ordered Ta$_{0.5}$Nb$_{0.5}$C in R$\bar{3}$m, #166, V$_{C}$ (q = 0) (next to 3 Nb and 3 Ta), 32-atom cell, from the pure elements
functional: MACE-MPA-0 (machine-learned potential)
formation enthalpy: 0.18 eV